A free-standing 3.11 nm thick (111) film of Ir (space group Fm-3m) (14 atomic layers, with 7.8 O atoms/nm² adsorbed in an ordered layer on the top face, 300 K, current along [10-1]) was studied in RPBE on rescaled r2SCAN geometries (remark: not checked against measurements), where its ballistic Landauer conductance per width equals 57.3 G₀/nm, its ballistic conductance per unit area equals 1.41 ×10¹⁵ S/m², its ballistic conductance per area normalized to the bulk value equals 0.709, its conductivity relative to bulk at the same constant relaxation time equals 0.521 and its fraction of the adsorbate-free film's ballistic conductance along the same lattice direction equals 0.821. An unsupported (112) film with a thickness of 0.66 nm, made of NbP (space group I41md) (6 atomic layers, unlike faces with the top one Nb-terminated, 300 K, current along [11-1]) was studied in RPBE on rescaled r2SCAN geometries (remark: not checked against measurements; functionals differ widely on its moments), where its G_ball/W (ΔEF = -0.2 eV) equals 2.01 G₀/nm, its G_ball/W (ΔEF = -0.1 eV) equals 3.00 G₀/nm, its G_ball/W (ΔEF = +0.1 eV) equals 3.37 G₀/nm and its G_ball/W (ΔEF = +0.2 eV) equals 2.48 G₀/nm.